First-principles data

hybrid DFT (HSE06) predicts that Cl replacing O (Cl_{O}) in a-HfSiO (atomic ratio Hf:Si:O = 16.7:16.7:66.7) (mean over sites) (remark: this method failed its lab check; a learned potential made the glass; only 1 of 6 sites gave a value) has an effective correlation energy U (charge 0) of -0.85 eV.
hybrid DFT (HSE06) gives Au replacing Si (Au_{Si}) in a-SiNO (atomic ratio Si:N:O = 40:40:20) (mean over sites) (remark: this method failed its lab check in oxides; a learned potential made the glass; only 1 of 6 sites gave a value) an effective correlation energy U (charge -1) of 1.29 eV.